{"compound": "diamond cubic Si", "space_group": "No. 227", "system": "Pt_i center, neutral charge state, defect density 1×10²⁰ cm⁻³", "method": "PBEsol (partly with r2SCAN force constants) + T-matrix and Boltzmann transport", "remark": "the same calculation in r2SCAN missed its lab check; from a small supercell, whose images affect the defect strongly; rough, as an atom is too loosely held to be harmonic; rough, as it relaxed to another structure than r2SCAN's; that move may be an artifact of one k-point; rough, as its distortion may be an artifact of one k-point", "lattice thermal conductivity κL at 200 K [W m-1 K-1]": 44.9, "lattice thermal conductivity κL at 400 K [W m-1 K-1]": 30.3, "lattice thermal conductivity κL at 600 K [W m-1 K-1]": 23.2}
{"compound": "YIrGe2", "space_group": "Immm", "system": "r2SCAN structure, axes a < b < c", "method": "HSE06 + Boltzmann transport with a constant mean free path", "remark": "the same calculation in r2SCAN missed its lab check; so anisotropic that a polycrystal's value can lie far from the mean", "ordinary low-field Hall coefficient RH for B ∥ a at 295 K (negative for electrons) [×10⁻¹⁰ m³/C]": -20.5, "ordinary low-field Hall coefficient RH for B ∥ b at 295 K (negative for electrons) [×10⁻¹⁰ m³/C]": 4.84, "initial slope dρ_H/dB of the ordinary Hall resistivity at 295 K for B ∥ c (negative if electron-like) [×10⁻¹⁰ m³/C]": 4.65, "low-field ordinary Hall constant at 295 K, averaged over field directions (positive if hole-like) [×10⁻¹⁰ m³/C]": -3.66}
{"compound": "the reaction Ru(acac)2(CO)2* + O* → Ru(acac)2(CO)* + CO2* on Ru(0001)", "system": "acac: acetylacetonate", "method": "RPBE//rev-vdW-DF2", "remark": "only an estimate, as no saddle converged", "Ea relative to separately adsorbed reactants [eV]": 1.31}
{"compound": "β-N4Si3", "space_group": "No. 176", "system": "Sb_Si center, 1E20 defects/cc, defect charge +1, free-carrier scattering off", "method": "HSE06 (partly with r2SCAN force constants) + T-matrix and Boltzmann transport", "remark": "the same calculation in r2SCAN missed its lab check on dopants that give free carriers; the defect's scattering is probably a little low; this method makes the pure crystal's conductivity far too high", "average inverse relaxation time for phonon-defect scattering at 2 THz [ns⁻¹]": 2.9, "average inverse relaxation time for phonon-defect scattering at 3 THz [ns⁻¹]": 49, "average inverse relaxation time for phonon-defect scattering at 4 THz [ns⁻¹]": 270, "average inverse relaxation time for phonon-defect scattering at 6 THz [ns⁻¹]": 140, "average inverse relaxation time for phonon-defect scattering at 8 THz [ns⁻¹]": 120, "average inverse relaxation time for phonon-defect scattering at 12 THz [ns⁻¹]": 120}
{"compound": "amorphous SiO2 surface with an OH density of 4.1 nm⁻²", "system": "Si2Cl6 adsorbed, slab cell with a surface area of 1.45 nm²", "method": "transition-state theory on ωB97M-V//r2SCAN+rVV10", "remark": "not checked against measurements; one patch of a glass that a learned potential made; the slab has a lower form", "Arrhenius desorption activation energy of the intact molecule at 250 °C [eV]": 0.73, "log10 of the rate constant for non-dissociative desorption in s⁻¹ at 150 °C": 8.3, "log10 of the rate constant for non-dissociative desorption in s⁻¹ at 250 °C": 10.0, "log10 of the rate constant for non-dissociative desorption in s⁻¹ at 350 °C": 11.1, "log10 of the rate constant for non-dissociative desorption in s⁻¹ at 450 °C": 11.9}
{"compound": "clean W(110) surface", "system": "HfCl4 adsorbed, slab cell with a surface area of 1.13 nm²", "method": "r2SCAN+rVV10", "shortest distance from the molecule's Hf to the surface's W [angstrom]": 2.76, "shortest distance from the molecule's Cl to the surface's W [angstrom]": 2.51, "largest relative Hf–Cl bond length change (elongation) in the adsorbed molecule [%]": 10, "Q_Bader(adsorbate) [e]": -0.65}
{"compound": "an adlayer of atomic Br on Mo(111)", "system": "1.2 nm² cell", "method": "r2SCAN+rVV10//rev-vdW-DF2", "remark": "lies above a mixture of thinner and denser layers in rev-vdW-DF2", "integral formation energy per adsorbate at 2.5 nm⁻², referred to gaseous Br2 [eV]": -3.21}
{"compound": "non-crystalline InGaZnO4 formed by cooling at 3 kelvin per picosecond", "system": "interstitial H (charge 0; as H on metal; nearest metals In at 2.0 Å, Ga at 2.1 Å, Ga at 2.7 Å, Ga at 2.7 Å and In at 2.8 Å)", "method": "HSE06 on r2SCAN geometries", "remark": "not checked against measurements; a learned potential made the glass; the structure isn't a minimum in HSE06; this form is never the stable one in HSE06", "standard deviation of the full EPR spectrum due to In, Ga and H hyperfine splittings [mT]": 30.2, "standard deviation of the complete electron paramagnetic resonance line shape from hyperfine coupling to all indium, gallium and hydrogen nuclei but the single largest contributor [mT]": 20.9, "spin-density participation ratio normalised to a cell of about 170 atoms": 0.028}
{"compound": "SiH4 adsorbed on the fluorinated m-HfO2(-111) surface with a surface F density of 18.3 nm⁻²", "system": "molecular adsorbate, areal density 0.76 nm⁻²", "method": "HSE06-D3//r2SCAN+rVV10", "remark": "not checked against measurements; the surface is metastable, as it has a lower form", "Ead (negative values indicate attraction to the surface) [eV]": -0.37}
{"compound": "gas-phase dissociation Hf(NEt2)3 → Hf(NEt2)2 + NEt2", "method": "PBE0-D3(BJ)//ωB97X-D3(BJ)", "remark": "not checked against measurements", "bond dissociation energy at 0 K [eV]": 3.95}
{"compound": "wurtzite AlN", "system": "O_i center, charge -1, spin 1/2, about Cs symmetry, nucleus: Al with 5 N at 1.92 to 2.05 Å, 2.05 Å from the atom with the most spin", "method": "DD-PBE0 on HSE06 geometries", "remark": "this charge is never the stable one; the isotropic part lacks core polarization", "isotropic hyperfine parameter a for ²⁷Al [MHz]": -16.8, "axial part b of the aluminum-27 hyperfine interaction (A∥ = A_iso + 2b) [MHz]": 5.10}
{"compound": "non-crystalline In–Ga–Zn oxide with [In]:[Ga]:[Zn] = 1:4:1", "system": "Ga atom (bonded to 4 O; 3.66 Å from the defect) at interstitial H (charge -1; as H on metal; nearest metals Ga at 1.6 Å, Ga at 2.5 Å, In at 2.7 Å, Ga at 2.9 Å and Ga at 3.4 Å)", "method": "LAK on r2SCAN geometries", "remark": "such values missed their lab check; a learned potential made the glass; usually not the lowest form at this charge", "⁷¹Ga C_Q [MHz]": -7.9}
{"compound": "BH2OC(CH3)(CHC(CH3)(O)) adsorbed on Ni(111)", "method": "optB88-vdW//rev-vdW-DF2", "remark": "the same calculation in rev-vdW-DF2 missed its lab check on binding energies", "G_ads (harmonic), 10 Pa, 200 °C [eV]": 0.04, "G_ads (harmonic), 10 Pa, 300 °C [eV]": 0.35, "G_ads (harmonic), 10 Pa, 400 °C [eV]": 0.65}
{"compound": "Σ39 (752)[-111] symmetric tilt grain boundary in fcc Cu", "method": "LAK + Landauer transport", "remark": "the same calculation in r2SCAN missed its lab check", "area-specific resistance [fΩ m²]": 0.151, "mean electron reflection probability [%]": 14.8, "Landauer conductance per unit cross-sectional area [×10¹⁵ S/m²]": 0.9789}
{"compound": "an interstitial O2 molecule in amorphous In-Ga-Zn oxide (In:Ga:Zn = 5:1:6)", "method": "DD-PBE0", "remark": "a learned potential made the glass; not checked against measurements, and a related check on crystals missed", "standard deviation over sites beside voids of the effective correlation energy U [eV]": 0.34}
{"compound": "Al-Sc compound Al3Sc", "space_group": "No. 221", "system": "Nb_Al center", "method": "PBEsol + defect scattering theory", "remark": "not checked against measurements", "specific residual resistivity (dilute limit) [μΩ cm per at.%]": 27.0}